Calculated properties

Formula; Case; Method; Remark; Result
(100)-oriented 180° domain boundary in polar orthorhombic HfO₂, space group Pca2_1; with the tetragonal pattern reversed and the polar layers in register, at -3% biaxial strain across the polar axis; GGA-PBEsol; not checked against measurements; "domain wall energy per unit area 120.7 mJ/m²; domain-wall propagation barrier for one step of the whole wall, O crossing the cation plane 59.5 mJ/m²; polarization difference across the wall, with oxygen crossing the cation plane 132.5 μC/cm²"
the 180° domain wall on (010) in polar orthorhombic (Pca21) ZrO2; with the tetragonal pattern reversed and the polar layers in register, which is locally Pbca, strained across the polar axis by 0% along a and -3% along b; HSE06 on r²SCAN+rVV10 geometries; not checked against measurements; "domain wall energy per unit area -37.6 mJ/m²; domain-wall propagation barrier for one step of the whole wall, O crossing the cation plane 173.9 mJ/m²"
wurtzite Al₀.₅₀₀Sc₀.₅₀₀N, 180° domain wall, (21-30) wall plane; an IDB* with a kink every 2½ cells, whose step moves those kinks, one random arrangement of 216 sites; r²SCAN on r²SCAN+rVV10 geometries; not checked against measurements; domain wall energy per unit area 162 mJ/m²
wurtzite Al₀.₈₃₃Mg₀.₁₁₁Ta₀.₀₅₆N, 180° domain wall, (10-10) wall plane; the zigzag inversion boundary IDB*, one random arrangement of 216 sites; LDA on r²SCAN+rVV10 geometries; not checked against measurements; "domain wall energy per unit area 231 mJ/m²; average domain wall migration barrier per unit area for a one-step advance of a flat wall 362 mJ/m²"